{"compound": "C14 TiZn2", "space_group": "P63/mmc", "system": "+3% biaxial strain in the (0001) plane, other dimensions held", "method": "optB86b-vdW", "remark": "doubtful", "density of states within about 0.4 eV of the Fermi energy [states/eV per atom]": 1.141}
{"compound": "trigonal C5HfSi5Sn", "space_group": "P3m1", "method": "PBEsol", "remark": "doubtful", "density of states within about 0.4 eV of the Fermi energy [states/eV per atom]": 0.204}
{"compound": "TiMn2", "space_group": "P63/mmc", "method": "PBEsol", "density of states within about 0.4 eV of the Fermi energy [states/eV per atom]": 1.313}
{"compound": "tetragonal Pb3S7Ti2", "space_group": "I4/mmm", "method": "PBEsol", "density of states within about 0.4 eV of the Fermi energy [states/eV per atom]": 0.172}
{"compound": "orthorhombic AgAu3S8", "space_group": "Amm2", "method": "LDA", "density of states within about 0.4 eV of the Fermi energy [states/eV per atom]": 0.347}
{"compound": "trigonal Al2C4Nb3Ti3", "space_group": "P-3m1", "method": "PBE", "density of states within about 0.4 eV of the Fermi energy [states/eV per atom]": 0.320}
{"compound": "orthorhombic GeSiW", "space_group": "Ibam", "system": "uniaxial strain ∥ [010]: +1.2%", "method": "r2SCAN", "density of states within about 0.4 eV of the Fermi energy [states/eV per atom]": 0.152, "strain-induced change in total energy [meV atom⁻¹]": 2.581, "uniaxial stress (tension positive) [GPa]": 4.942}
{"compound": "Ta6CN2", "space_group": "P-31m", "system": "P-31m order with 67% unlike pairs", "method": "rSCAN", "density of states within about 0.4 eV of the Fermi energy [states/eV per atom]": 0.304}
{"compound": "Ta4WMo3N8", "space_group": "C2/m", "system": "+2.25% biaxial strain in the (010) plane, other dimensions held", "method": "r2SCAN", "density of states within about 0.4 eV of the Fermi energy [states/eV per atom]": 0.417, "strain-induced change in total energy [meV atom⁻¹]": 27.19, "avg. in-plane stress (+ = tension) [GPa]": 17.82}
{"compound": "tetragonal CrO6Os", "space_group": "P4/mbm", "system": "+1% equibiaxial strain in (001)", "method": "LAK", "density of states within about 0.4 eV of the Fermi energy [states/eV per atom]": 0.433}
{"compound": "trigonal Al3As3N4Sb2", "space_group": "P3m1", "method": "rev-vdW-DF2", "density of states within about 0.4 eV of the Fermi energy [states/eV per atom]": 0.375}
{"compound": "monoclinic As3Ga6PSb2", "space_group": "Cm", "method": "PBEsol", "density of states within about 0.4 eV of the Fermi energy [states/eV per atom]": 0.321}
{"compound": "orthorhombic CrO12W3", "space_group": "Pmmm", "method": "PBE", "density of states within about 0.4 eV of the Fermi energy [states/eV per atom]": 0.359}
{"compound": "Ta5Ge3", "space_group": "I4/mcm", "system": "+3.6% biaxial strain in the (001) plane, other dimensions held", "method": "PBE", "density of states within about 0.4 eV of the Fermi energy [states/eV per atom]": 0.411}
{"compound": "trigonal Ga3N2P", "space_group": "P3m1", "system": "-2% equibiaxial strain in (0001)", "method": "PBE", "density of states within about 0.4 eV of the Fermi energy [states/eV per atom]": 0.069, "strain-induced change in total energy [meV atom⁻¹]": 10.02, "avg. in-plane stress (+ = tension) [GPa]": -5.375}
{"compound": "Ir5Sn7", "space_group": "I4mm", "system": "-3% biaxial strain in the (001) plane", "method": "PBE", "remark": "doubtful", "density of states within about 0.4 eV of the Fermi energy [states/eV per atom]": 0.334}